Simulation summary

## non-crystalline In-Ga oxide of metal composition In:Ga = 1:5, O atom (neighbours Ga at 1.93 Å (which has 6 O), Ga at 1.99 Å (5 O), Ga at 2.16 Å (5 O), Ga at 2.20 Å (3 O); 2.96 Å from the defect) at an O vacancy holding one H (charge -1; as H on metal; the missing O was bonded to 1 In and 3 Ga; nearest metals Ga at 1.5 Å, Ga at 2.1 Å, Ga at 2.1 Å, In at 2.3 Å and In at 3.5 Å)
DFT-r2SCAN results
remark: not checked against measurements; a learned potential made the glass; metals trap two of the electrons, and in HSE06 such forms are almost never as stable as charge +1; without the cell's charged background, about 0.2 eV higher per unit of positive charge; with the core hole its sign may differ
initial-state chemical shift of the O 1s binding energy from its mean in the defect-free film: 0.23 eV
O 1s binding energy shift in the initial-state approximation, relative to the same atom without the defect: -0.43 eV